Calculated properties

| Crystal | System | Method | Average first-shell Co–Cl distance [angstrom] | Mean bond length ⟨Co–OH⟩ [angstrom] | Mean bond length ⟨Co–Ow⟩ [angstrom] | H-bond count with outer waters (solute as donor) | Number of hydrogen bonds accepted from outer-sphere water molecules |
|---|---|---|---|---|---|---|---|
| uncharged aqueous species [CoCl(OH)(H2O)3] | trigonal bipyramidal, quartet | B3LYP-D4/C-PCM with 12 explicit outer waters | 2.366 | 1.961 | 2.159 | 7 | 6 |